DFT results

We ran DFT (PBEsol) on tetragonal Ti3Li [P4/mmm] and found that its volume is 17 Å³/atom.
When trigonal HgGeS [P3m1] is calculated with optB86b-vdW, the volume is 25 Å³/atom.